{"compound": "amorphous SiO₂ surface with 4.1 OH groups per square nanometer", "system": "reaction O-H* + O-SnMe3* → (O)2SnMe2* + CH4 (later ligand exchange; following O-H* + SnMe4 → O-SnMe3* + CH4; the grafted Sn is bonded to one O of the surface), A_cell = 1.45 nm²", "method": "RPBE//r2SCAN+rVV10", "remark": "not checked against measurements; may be largely strain; one patch of a glass that a learned potential made", "reaction energy (to the separated products) [eV]": -0.32, "reaction energy (to the adsorbed products, before desorption) [eV]": -0.15, "desorption energy of the gaseous product [eV]": -0.18}
{"compound": "Pca2_1 HfO₂ (011) slab in vacuum (8 cation layers)", "system": "polar direction c, 3 O → 2 N exchanges at a density of 1 per 37 Å² on each side", "method": "r2SCAN on r2SCAN+rVV10 geometries", "remark": "not checked against measurements", "vacuum level at the polarization's positive face minus that at its negative face [eV]": -0.70}